Calculated properties

r²SCAN+U+rVV10 and HSE06 gives NiCsCl3 [P63/mmc, no. 194] a highest polar LO phonon frequency of 281 cm-1.
r²SCAN+SOC gives electron transport in cubic NiP2 (remark: The undoped crystal's own electrons and holes change the coefficient by 10 μV/K or more up to 10²⁰ per cm³ at 300 K, up to 10²¹ at 600 K and up to 10²¹ at 900 K, and the second set's often at heavier doping and lower temperature too. Those values, of which some even have their sign reversed, hang on the overlap, and on giving electrons and holes the same relaxation time. r2SCAN can close a real gap. HSE06 gives these bands no gap) a peak thermoelectric power factor per relaxation time at 300 K of 10 ×10¹⁰ W/(m K² s), a peak thermoelectric power factor per relaxation time at 600 K of 27 ×10¹⁰ W/(m K² s) and a peak thermoelectric power factor per relaxation time at 900 K of 25 ×10¹⁰ W/(m K² s).
r²SCAN+SOC predicts that holes in Zr2TiNi2Pd2As4 [Pm] (remark: The undoped crystal's own electrons and holes change the coefficient by 10 μV/K or more up to 10²⁰ per cm³ at 300 K, up to 10²¹ at 600 K and up to 10²¹ at 900 K, and the second set's often at heavier doping and lower temperature too. Those values, of which some even have their sign reversed, hang on the overlap, and on giving electrons and holes the same relaxation time. r2SCAN can close a real gap. HSE06 gives these bands no gap) has an absolute Seebeck coefficient S(T = 900 K) at doping level N = 1e+18 cm⁻³ of -7 uV/K, an absolute Seebeck coefficient S(T = 900 K) at doping level N = 1e+19 cm⁻³ of -6 uV/K, an absolute Seebeck coefficient S(T = 900 K) at doping level N = 1e+20 cm⁻³ of -2 uV/K and an absolute Seebeck coefficient S(T = 900 K) at doping level N = 1e+21 cm⁻³ of 25 uV/K.
r²SCAN predicts that the Ba 3d core level of SnAg2Ba [R-3m, no. 166] (reference: barium, in space group 229) has a binding energy below the Fermi energy of 780.41 eV, a XPS chemical shift of -0.09 eV, an initial-state BE shift of -0.42 eV and a core-level shift due to final-state effects of 0.34 eV.